| Crystal | Symmetry | System | Method | Interatomic distance of the most elongated W-C neighbor pair at 0% strain in tension [Å] | Interatomic distance of the most elongated W-C neighbor pair at 1% strain in tension [Å] | Interatomic distance of the most elongated W-C neighbor pair at 2.5% strain in tension [Å] | Interatomic distance of the most elongated W-C neighbor pair at 5% strain in tension [Å] | Interatomic distance of the most elongated W-C neighbor pair at 7.5% strain in tension [Å] | Interatomic distance of the most elongated W-C neighbor pair at 10% strain in tension [Å] |
|---|---|---|---|---|---|---|---|---|---|
| WC | P-6m2, #187 | WC structure, under uniaxial tensile stress along [10-11] | r²SCAN | 2.199 | 2.218 | 2.248 | 2.305 | 2.369 | 2.454 |